{"formula": "bilayer of H-WSTe (Te-W-S from the bottom) on MoSe2 with its upper layer shifted 5/6 of the cell's long diagonal from AbA AbA stacking", "case": "sites lettered from the bottom, anions in capitals, strained to a common lattice, AbA BcB is at 1/3", "xc": "r2SCAN+rVV10", "remark": "not checked against measurements", "relative stacking energy (AbA BcB set to zero) [meV per unit cell]": 36.67, "interlayer spacing d (between the facing atomic planes) [Å]": 3.794, "electrostatic potential offset between vacuum plateaus (top minus bottom) [mV]": -1344.2}
{"formula": "the gas-phase reaction HfCp(NMe2)3 + NH3 → HfCp(NH2)(NMe2)2 + HNMe2", "xc": "transition-state theory on ωB97M-V//PBE0-D3(BJ)", "remark": "not checked against measurements; the barrier from the reactants' complex may be much higher", "lg(k′/s⁻¹) at 200 °C and 100 Pa coreactant partial pressure, pseudo-first-order": -2.3, "lg(k′/s⁻¹) at 300 °C and 100 Pa coreactant partial pressure, pseudo-first-order": -1.6, "lg(k′/s⁻¹) at 400 °C and 100 Pa coreactant partial pressure, pseudo-first-order": -1.0}
{"formula": "ZrO2 (polar orthorhombic Pca2₁) doped with Sr on 3.12% of the cation sublattice and charge-balanced by vacancies on 1.56% of O sites", "case": "(111) film at +1% biaxial strain, one quasi-random Zr31SrO63 cell, uniform polarization reversal with oxygen crossing the cation planes, through Pbcm", "xc": "r2SCAN+rVV10", "remark": "not checked against measurements", "polarization switching barrier [meV per formula unit]": 134.4, "reaction energy of polarization switching, E_final − E_initial, without dopant rearrangement [meV per formula unit]": 0.1, "Psp (half the switching charge along c) [μC/cm2]": 66.2, "out-of-plane component of the spontaneous polarization (Ps) [μC/cm2]": 38.1}
{"formula": "amorphous InGaO_x (In/Ga = 1/5)", "case": "O atom (bonded to 3 Ga; 3.90 Å from the defect) at an O vacancy (charge +2; the missing O was bonded to 3 Ga; nearest metals Ga at 1.7 Å, Ga at 2.1 Å, Ga at 2.2 Å, Ga at 2.4 Å and Ga at 3.2 Å)", "xc": "r2SCAN", "remark": "such values missed their lab check; a learned potential made the glass", "oxygen-17 quadrupolar coupling C_Q [MHz]": 5.03, "EFG asymmetry parameter η": 0.19}
{"formula": "*OH → *H + *O on Ir(111), O precoverage 9.7 atoms/nm²", "case": "1.03 nm² cell", "xc": "harmonic transition-state theory on r2SCAN+rVV10//rev-vdW-DF2", "remark": "the same calculation in rev-vdW-DF2 missed its lab check on clean surfaces' barriers; the layer rearranges into a higher form than its reference, and a lower one may exist; the barrier may be too high, as the path starts above the reactants' lowest state; the search may have missed a lower arrangement of the layer", "log10(k1/s⁻¹), forward step, T = 200 °C": -5.3, "log10(k1/s⁻¹), forward step, T = 300 °C": -2.2, "log10(k1/s⁻¹), forward step, T = 400 °C": -0.1, "log10 kb (s⁻¹ per site, unit coverages) at 300 °C": 4.4}
{"formula": "a-InGaZnO (In:Ga:Zn = 4:1:1)", "case": "O atom (bonded to 2 In and 1 Zn; 3.77 Å from the defect) at interstitial H (charge -1; as a hydroxyl; nearest metals In at 2.4 Å, In at 2.4 Å, In at 2.5 Å, In at 2.9 Å and Ga at 3.0 Å)", "xc": "r2SCAN", "remark": "such values missed their lab check; a learned potential made the glass; metals trap two of the electrons, and in HSE06 such forms are almost never as stable as charge +1; includes a lasting rearrangement of the glass", "oxygen-17 quadrupolar coupling C_Q [MHz]": 4.96, "EFG asymmetry parameter η": 0.48}
{"formula": "sigma-5 (310)[001] symmetric tilt grain boundary in fcc Rh with W impurity", "case": "substituting for Rh 1.8 Å from the boundary plane, one solute atom per 0.91 nm²", "xc": "r2SCAN", "remark": "this method missed its lab check", "E_seg relative to a substitutional site in bulk Rh (negative if bound) [eV]": 0.10}
{"formula": "initially bare diamond(100), with symmetric dimers (2×1), after adsorbing 15.8 F per nm²", "case": "reaction 1/2 F2(g) → F(surface), 1.01 nm² cell", "xc": "rev-vdW-DF2//r2SCAN+rVV10", "remark": "r2SCAN+rVV10 missed its lab check on metals; r2SCAN+rVV10's magnetism here may be an artefact", "mean ΔE_rxn from zero up to this coverage [eV]": -3.58, "average ΔE of reaction over the coverage range from 11.9 per nm² to the present coverage [eV]": -3.38}
{"formula": "diffusion of the Si vacancy along the (110) twin boundary in MnP-type NiSi", "xc": "PBEsol", "remark": "not checked against measurements", "defect formation energy at the boundary minus that of the same defect in bulk NiSi [eV]": -0.68}
{"formula": "bare (110) face of tungsten", "case": "reaction C4H10O3P* + H2O → BuPO3H2 + OH* at a full inhibitor layer of butylphosphonic acid (bound by BuPO3H2 → PC4H10O3* + ½ H2; 5.4 per nm²), 1.48 nm² cell", "xc": "rev-vdW-DF2//r2SCAN+rVV10", "remark": "r2SCAN+rVV10 missed its lab check on layers' densities and losses; other bonds change too", "ΔE_rxn (separated reactants → adsorbed products) [eV]": 0.63, "reaction energy from the separated reactants to the separated products [eV]": 1.49, "byproduct desorption energy, E_des [eV]": 0.86}
{"formula": "cyclo[CH(SiH)CHCHCHCH]* ⟶ cyclo[CH(Si)CHCHCHCH]* + H* on NiSi2(111) with Si termination", "xc": "harmonic transition-state theory on rev-vdW-DF2", "remark": "this method missed its lab check on barriers", "log10(k1/s⁻¹), forward step, T = 200 °C": 6.1, "log10(k1/s⁻¹), forward step, T = 300 °C": 7.3, "log10(k1/s⁻¹), forward step, T = 400 °C": 8.2, "log10 kb (s⁻¹ per site, unit coverages) at 300 °C": 8.4}
{"formula": "clean NiAl(110)", "case": "Se atom (bonded to 2 Ni and 2 Al of the surface) of reacted H2Se (split into Se (on Al and Ni) and 2 × H (on Ni)), coverage 1.08 per nm²", "xc": "r2SCAN ΔSCF on r2SCAN+rVV10 geometries", "remark": "its lab check passed, but had no case like this; its calibration, in a metal, may not carry over; other products may be lower", "Se 3d5/2 binding energy (referenced to the Fermi level, calibrated to one measured line) [eV]": 53.99}
{"formula": "ScAl(110) (CsCl structure type) covered by a thin melt-quenched SiO2 overlayer", "case": "layer of 40 atoms per nm², mean of 2 samples, 128 Å² surface cell", "xc": "r2SCAN + Boltzmann transport", "remark": "this method missed its lab check on pure metals; a learned potential made the layer; the bare face reconstructs in this cell", "fraction of drift momentum lost in surface scattering, 1 - p (0 if specular)": 0.423, "direction-averaged (ρ − ρ_bulk)·d per surface of a thick film [μΩ cm nm]": 15.94, "resistivity size-effect coefficient per surface, Δρ × t, thick-film limit, transport along [001] [μΩ cm nm]": 14.71, "resistivity size-effect coefficient per surface, Δρ × t, thick-film limit, transport along [1-10] [μΩ cm nm]": 17.13}
{"formula": "SiON wet-etch step in which HF cleaves the Si-N bond of the model cluster Si(OSiH3)(NH2)2-NHSiH3 in water", "case": "3 further explicit waters, etchant at 1 mol/L, associative path", "xc": "ωB97M-V/C-PCM//B3LYP-D4", "remark": "this method missed its lab check; probably overstates the barrier, as another protonated group would leave first; ωB97M-V's Si-N barriers are far below those from measured etch rates", "Gibbs energy of activation at 25 °C taken as the largest increase from the reactants or any preceding minimum [kJ mol⁻¹]": 66.1, "log10 of the Eyring rate constant per bond (s⁻¹) at 25 °C and 1 M etchant": 1.2}
{"formula": "wurtzite ZnO", "sg": "P63mc", "case": "Li on Zn's site next to a vacancy of Zn, charge -2, spin 1/2, about C1 symmetry, nucleus: O with 3 Zn at 1.93 to 1.94 Å and 1 Li at 1.96 Å, 2.95 Å from the atom with the most spin", "xc": "HSE06", "a_iso(¹⁷O) [MHz]": -6.43, "axial component of the ¹⁷O hyperfine tensor, (A∥ − A_iso)/2 [MHz]": -4.65, "nuclear quadrupole coupling constant of ¹⁷O [MHz]": 2.73, "EFG asymmetry parameter η": 0.14, "Voronoi spin population of the atom [electrons]": 0.025, "PAW-sphere s spin population of the atom [electrons]": 0.001}
{"formula": "Al-doped 4H-SiC (P6₃mc, 1.0×10²¹ cm⁻³, 2.08% of Si sites substituted)", "case": "periodic array of neutral dopants, site beside 4 C (hexagonal), at the undoped r2SCAN lattice, site symmetry 3m, no spin-orbit coupling", "xc": "LAK on r2SCAN geometries", "remark": "not checked against measurements; another form is close in energy, and other methods may prefer it", "free-hole-to-acceptor ratio p/NA": 1}